Simulation summary

MoNbSe2Te2 (space group P-6m2), neutral vacancy on the Nb sublattice (V_Nb), 24-atom simulation cell / r2SCAN / density of states within about 0.4 eV of the Fermi energy: 0.451 states/eV per atom
bismuth telluride (Bi2Te) (space group P-3m1) / PBE (remark: doubtful) / density of states within about 0.4 eV of the Fermi energy: 0.525 states/eV per atom